Calculated properties

Ra3GaN3 (Pnma), temperature: 900, bands: hse06, carriers: electrons, doping: 19 by AMSET without the carriers' screening of phonons (r2SCAN's bands fitted to HSE06's, without spin-orbit coupling) => AMSET thermopower at n = 10¹⁹ cm⁻³ and T = 900 K -250 μV/K, n-type PF_max at 900 K calculated with AMSET 3.1 μW/(cm K²), (S²σ)_max along the best-performing axis (n-type, T = 900 K, AMSET) 3.6 μW/(cm K²), n-type power factor anisotropy at 900 K (AMSET, best-axis peak over worst-axis value at the same doping) 1.5, ZT at optimal n-type doping (T = 900 K, assumed κL) 0.23
TlRaO3 (Pm-3m) by r2SCAN, quasi-harmonic to first order => mean linear thermal expansion coefficient at 300 K from r2SCAN 18.8 10⁻⁶/K, Grüneisen γ (300 K, r²SCAN) 2.42, (∂P/∂T)_V at 300 K (r2SCAN) 5.58 MPa/K